Computed values

crystal	space group	case	functional	remark	result
HfSTe	Aem2	+4.5% shear strain between [001] and [010]	rev-vdW-DF2	-	average DOS within approximately ±0.2 eV of the Fermi level 0.251 states/eV per atom; E(ε) − E(0) 6.526 meV atom⁻¹; shear stress component 1.650 GPa
rhombohedral TiWRuCo3	R3m	-	mBEEF	doubtful: it includes the strain energy of another functional's geometry	ΔHf -0.06 eV/atom
tetragonal CsBe4As3	P4/mmm	-	HSE06 hybrid DFT	-	me* 0.35 m₀
In5AlP5Sb	Pmm2	+2% uniaxial strain along [100]	r2SCAN meta-GGA	-	mean atomic volume 26.4 Å³/atom
trigonal Ba6IrO	P-31m	-	HSE06 hybrid DFT	without LO-TO splitting	highest optical phonon frequency at Γ 187 cm-1
orthorhombic NbMoSe4	Pmmn	-	r2SCAN meta-GGA	-	average DOS within approximately ±0.4 eV of the Fermi level 0.511 states/eV per atom
tetragonal SnGeSi4N8	I-4	-	r2SCAN meta-GGA	-	mean atomic volume 10.7 Å³/atom
tetragonal SrSc2ZrO6	P4/mmm	-	MACE-MPA-0 (machine-learned potential)	-	ΔHf -3.00 eV/atom